DFT results

When orthorhombic manganese orthoborate (Mn3(BO3)2) (space group Pnnm, no. 58) is calculated with r²SCAN+U (on a learned potential's structures, which DFT didn't relax again where its forces were small, with any size correction from that potential's own relaxations), the migration energy Em of Cu_i along the easiest route is 0.908 eV.

We ran r²SCAN (on a learned potential's structures, which DFT didn't relax again where its forces were small, with any size correction from that potential's own relaxations) on monoclinic LiTaSiO5 (space group C2/c, no. 15) and found that its migration energy Em of Cu_i along the easiest route is 0.377 eV.